According to DD-RSH-CAM, the $\mathrm{La_{B}}$ defect in h-BN (remark: the carriers may be the host's own) has an emission width at 300 K (electron capture at charge +1) of 0.78 eV.